First-principles data

[MACE-MPA-0 (machine-learned potential)] CaAg3Ga2 (space group Cmmm), -1% biaxial strain in the (001) plane (remark: without LO-TO splitting): ω_max(Γ) = 196 cm-1
[HSE06+D3(BJ)] Sn4ZrS9Te (space group P3m1) (remark: without LO-TO splitting): ω_max(Γ) = 371 cm-1
[DFT-HSE06] BaLaTe2 (space group R-3m) (remark: without LO-TO splitting): ω_max(Γ) = 138 cm-1
[DFT-HSE06] B11 TiAg, +0.8% uniaxial strain along [110] (remark: without LO-TO splitting): ω_max(Γ) = 317 cm-1